{"compound": "4H-carborundum", "system": "pair made of the C self-interstitial and the O interstitial, 4H polytype, charge +1, spin 1/2, about Cs symmetry", "method": "r2SCAN on HSE06 geometries", "net unpaired spin on all carbon atoms combined [electrons]": 0.78, "net unpaired spin on all oxygen atoms combined [electrons]": 0.00, "net unpaired spin on all silicon atoms combined [electrons]": 0.22}
{"compound": "Sigma 3 (110)/(114)[11̄0] asymmetrical tilt GB in MgO with the NaCl structure", "method": "DFT-PBEsol", "remark": "from thin grains and few k-points, so it can be tenths of an eV off; the two grains' band edges are offset, which narrows the gap", "E_HOMO − E_VBM,bulk [eV]": 0.60, "lowest unoccupied state relative to the bulk CB minimum [eV]": -1.03}
{"compound": "amorphous mixed oxide of indium, gallium and zinc in the atomic proportions 5:1:3", "system": "O atom (bonded to 2 In, 1 Ga and 1 Zn at 1.84 to 2.44 Å), defect-free, quenched sample 2", "method": "HSE06 on r2SCAN geometries", "remark": "such values missed their lab check; a learned potential made the glass", "nuclear quadrupole coupling constant C_Q of ¹⁷O [MHz]": -4.17}
{"compound": "gaseous Rh(CO)3", "method": "PBE0-D3(BJ)", "min. d(Rh-C) (central atom–ligand) [Å]": 1.863, "maximum Rh-C distance between the central atom and its ligands [Å]": 1.935, "IAO net atomic charge on the central rhodium atom [e]": 0.23, "q_Bader(Rh), central atom [e]": 0.35}
{"compound": "R3m InGaZnO₄ with 25% of the Zn atoms replaced by Zr (3.1×10²¹ cm⁻³)", "system": "crystal with Ga and Zn in separate layers, periodic array of neutral dopants, at the undoped r2SCAN lattice, no spin-orbit coupling", "method": "TASK on r2SCAN geometries", "remark": "not checked against measurements", "Fermi energy above the conduction band edge for jellium doping of the pure host to the same electron density [eV]": 2.687}
{"compound": "zinc-blende InAs", "space_group": "F-43m", "system": "Zn on In's site, charge -1, no free-carrier scattering", "method": "HSE06 (partly with r2SCAN force constants) + T-matrix and Boltzmann transport", "remark": "the same calculation in r2SCAN missed its lab check on dopants that give free carriers; the defect's scattering is probably a little low; the change in the bonds probably reaches beyond the atoms calculated", "phonon thermal conductivity at 300 K and a defect density of 1 × 10¹⁷ cm⁻³ [W/(m K)]": 27.3, "phonon heat conductivity for 1 × 10¹⁸ defects per cubic centimetre at 300 K [W/(m K)]": 27.2, "κph (T = 300 K, n_def = 1 × 10¹⁹ cm⁻³) [W/(m K)]": 26.7, "lattice thermal conductivity κL (300 K, 1e20 defects/cm³) [W/(m K)]": 23.4, "κph (T = 300 K, n_def = 1 × 10²¹ cm⁻³) [W/(m K)]": 14.0}
{"compound": "α-cristobalite SiO2(101) with 4.9 single silanols per nm²", "system": "F atom (bonded to Zr; one of 4 alike) of intact adsorbed ZrF4, coverage 0.61 per nm²", "method": "r2SCAN ΔSCF on r2SCAN+rVV10 geometries", "remark": "its lab check passed, but had no case like this", "binding energy Eb of the fluorine 1s level with respect to the vacuum level of the surface without adsorbates (calibrated to one measured line) [eV]": 690.93}
{"compound": "Si solute at the fcc Ir Σ3 (111)[11̄0] STGB (coherent twin)", "system": "substituting for Ir, 1.3 solute atoms per nm²", "method": "r2SCAN + Landauer transport", "remark": "this method missed its lab check on pure metals' clean boundaries; may not be converged", "ΔRA relative to the clean boundary [fΩ m²]": 0.109, "ASR (area-specific resistance) [fΩ m²]": 0.207, "mean electron reflectance [%]": 28.1, "G/A (Landauer) [×10¹⁵ S/m²]": 1.360}
{"compound": "IGZO", "space_group": "R3m, No. 160", "system": "Co replacing In, ordered model, neutral", "method": "DFT-PBEsol", "remark": "its small supercell probably lowers the symmetry", "Co-O bond length (4 nearest O atoms) [Å]": 1.98, "spring constant along the Co–O axis for each of the 4 nearest O atoms [eV/Å²]": 3.3, "Co–O distance (5th to 6th nearest O atoms) [Å]": 1.98, "Co–O stretching force constant for the 5th to 6th nearest O atoms [eV/Å²]": 2.8}
{"compound": "amorphous In-Ga-Zn oxide (In:Ga:Zn = 2:2:1)", "system": "Ga atom (bonded to 6 O; 3.55 Å from the defect) at interstitial H (charge -1; as H on metal; nearest metals Zn at 1.8 Å, In at 1.8 Å, Ga at 2.5 Å, Ga at 3.1 Å and In at 3.2 Å)", "method": "LAK on r2SCAN geometries", "remark": "such values missed their lab check; a learned potential made the glass; usually not the lowest form at this charge", "C_Q (e²qQ/h) of ⁷¹Ga [MHz]": -23.0}
{"compound": "gas-phase reaction W(C6H6)(CO)3 → W(C6H6)(CO)2 + CO", "method": "a collision-limit estimate on CCSD(T)//PBE0-D3(BJ)", "remark": "not checked against measurements; a ground state's spin is unsure", "log10(k∞,max/s⁻¹) at 200 °C": -8.1, "log10(k∞,max/s⁻¹) at 300 °C": -3.5, "log10(k∞,max/s⁻¹) at 400 °C": -0.3}
{"compound": "reaction Ru(tmm)(CO)3* → Ru(CH2C(CH)CH2)(CO)3* + H* on Ru(0001) precovered with 10.1 H per nm²", "system": "1.59 nm² cell, tmm: trimethylenemethane", "method": "RPBE//rev-vdW-DF2", "remark": "an adsorbed state may be short-lived; the search may have missed a lower arrangement of the layer", "intrinsic activation energy of the surface step, from the adsorbed reactant [eV]": 0.24}
{"compound": "niobium disilicide", "space_group": "P6₂22, No. 180", "system": "Ni replacing Si", "method": "RPBE + defect scattering theory", "remark": "not checked against measurements", "direction-averaged residual resistivity per atomic percent in the dilute limit [μΩ cm per at.%]": 50.7}
{"compound": "isolated neutral Rb–Tc diatomic system", "system": "lowest electronic state found, relative to the separate atoms", "method": "scalar-relativistic ωB97M-V", "remark": "not checked against measurements", "two-body interaction energy at 0.8 Å separation [eV]": 486.6, "two-body interaction energy at 0.9 Å separation [eV]": 307.8, "two-body interaction energy at 1 Å separation [eV]": 195.4, "two-body interaction energy at 1.1 Å separation [eV]": 125.3, "two-body interaction energy at 1.2 Å separation [eV]": 81.04, "two-body interaction energy at 1.3 Å separation [eV]": 53.21}
{"compound": "LaScO₃ in its perovskite form", "system": "(111) film at +2% biaxial strain, space group P21/c", "method": "DFT-PBEsol", "remark": "not checked against measurements", "calculated electronic band gap [eV]": 3.9}
{"compound": "the reaction MoO(OH)Cl* → MoOCl* + OH* on Mo/N-terminated β-Mo2N(001)", "method": "harmonic transition-state theory on RPBE//rev-vdW-DF2", "lg(k_fwd/s⁻¹) at 200 °C": 7.1, "lg(k_fwd/s⁻¹) at 300 °C": 8.1, "lg(k_fwd/s⁻¹) at 400 °C": 8.8, "log10 of the reverse rate constant in s⁻¹ at 300 °C, per site at unit coverages": 9.8}
{"compound": "free-standing (110) slab of polar orthorhombic (Pca21) Hf₀.₅Zr₀.₅O₂ with 8 cation layers", "system": "polar axis c, Hf and Zr in alternate planes, at +1.5% biaxial strain, bare", "method": "r2SCAN+rVV10", "remark": "not checked against measurements; rough", "triplet energy relative to the singlet [eV]": 4.6}
{"compound": "the reaction SiI3N(C(CH3)(NCH(CH3)2))(CH(CH3)2)* → iPr-amd* + SiI3* on Co/Si-terminated CoSi(100)", "system": "iPr-amd: N,N'-diisopropylacetamidinate", "method": "optB88-vdW//rev-vdW-DF2", "remark": "not checked against measurements; an adsorbate has partly split; a lower, chelated state may have been missed", "reaction energy at infinite separation of the adsorbed species [eV]": -1.54}
{"compound": "V grown pseudomorphically on Ni(110)", "method": "r2SCAN+rVV10", "remark": "this method missed its lab check on wetting", "formation energy per atom of monolayer 1 relative to the unstrained bulk metal (negative = wetting) [eV]": 0.02, "differential formation energy per atom of monolayer 2 (reference: unstrained bulk metal) [eV]": 0.12, "differential formation energy per atom of monolayer 3 (reference: unstrained bulk metal) [eV]": 0.19, "change in surface energy on adding the first monolayer, relative to the bulk metal [J m⁻²]": 0.04, "Eb(1 ML) = (E_slab + N E_atom − EML/slab)/N [eV]": 4.89}
{"compound": "NH₂ overlayer on TiN(100) with both N and Ti exposed", "system": "1.07 nm² cell", "method": "r2SCAN+rVV10//rev-vdW-DF2", "remark": "not checked against measurements", "mean energy of formation per adsorbate from NH₃(g) and H₂(g) at 0.9 per nm² [eV]": -0.47, "mean energy of formation per adsorbate from NH₃(g) and H₂(g) at 3.7 per nm² [eV]": -0.52, "mean energy of formation per adsorbate from NH₃(g) and H₂(g) at 5.6 per nm² [eV]": -0.53, "mean energy of formation per adsorbate from NH₃(g) and H₂(g) at 7.5 per nm² [eV]": -0.52, "mean energy of formation per adsorbate from NH₃(g) and H₂(g) at 9.3 per nm² [eV]": -0.49, "mean energy of formation per adsorbate from NH₃(g) and H₂(g) at 11.2 per nm² [eV]": -0.46}
{"compound": "clean (0001) facet of α-phase Al₂O₃", "system": "ordered monolayer of the thiol C11H22S (R-SH → RS* + H*, R = undec-10-enyl, H* on a surface anion)", "method": "r2SCAN+rVV10 on rev-vdW-DF2 geometries", "remark": "this kind of calculation missed its lab check", "SAM packing density with the lowest energy per adsorbate (2.56 vs 3.41 vs 5.11) [molecules/nm²]": 2.56}
{"compound": "Rh interstitial in a-HfO₂", "system": "charge +3, Fermi level at mid-gap, mean over cells' lowest sites", "method": "HSE06 on r2SCAN geometries", "remark": "not checked against measurements; a learned potential made the glass; the glass settled further in some cells", "solution energy with a gas-phase Rh atom as reference [eV]": -1.87}
{"compound": "Pt(111) with one fcc-bound O atom per four top-layer Pt atoms (2×2 periodicity)", "method": "RPBE on r2SCAN+rVV10 geometries", "vacuum work function [eV]": 5.6}
{"compound": "amorphous In-Ga-Zn oxide (In:Ga:Zn = 4:2:3)", "system": "O atom (bonded to 3 In and 1 Zn; 3.10 Å from the defect) at an O vacancy (charge +2; the missing O was bonded to 2 In, 1 Ga and 1 Zn; nearest metals In at 2.0 Å, Zn at 2.3 Å, Ga at 2.3 Å, In at 2.7 Å and In at 3.4 Å)", "method": "HSE06 on r2SCAN geometries", "remark": "such values missed their lab check; a learned potential made the glass; the structure isn't a minimum in HSE06", "nuclear quadrupole coupling constant C_Q of ¹⁷O [MHz]": -2.46}